{"formula": "low-density non-crystalline InGaZnO₄ (mass density 5.53 g/cm³)", "case": "Zn atom (bonded to 4 O; to 5 O without the defect; 2.60 Å from the defect) at interstitial H (charge +1; as a hydroxyl; nearest metals In at 2.5 Å, Zn at 2.6 Å, In at 2.6 Å, Zn at 2.7 Å and Ga at 2.9 Å)", "xc": "r²SCAN", "remark": "such values missed their lab check; a learned potential made the glass; includes a lasting rearrangement of the glass", "⁶⁷Zn quadrupole coupling constant (C_Q) [MHz]": 24.6, "EFG asymmetry parameter η": 0.31}